Simulation summary

## low-density amorphous InGaZnO$_{4}$ (5.53 g/cm³), Zn atom (neighbours O at 1.90, 1.96, 1.98 and 2.05 Å; nearest metal Zn at 3.07 Å; 2.46 Å from the defect) at interstitial H (charge +1; as a hydroxyl; nearest metals Zn at 2.5 Å, Zn at 2.5 Å, In at 2.8 Å, Zn at 3.4 Å and In at 3.5 Å)
HSE06 on r²SCAN geometries results
remark: such values missed their lab check; a learned potential made the glass
⁶⁷Zn quadrupole coupling constant (C_Q): -19.5 MHz
asymmetry η$_{Q}$ of the quadrupole coupling tensor: 0.18